Computed values

SnSeO5 in No. 15 | r2SCAN meta-GGA | formation energy per atom -1.1 eV per atom
ordered Ta0.25Nb0.75S2 in No. 44 | rev-vdW-DF2 | formation energy per atom -1.2 eV per atom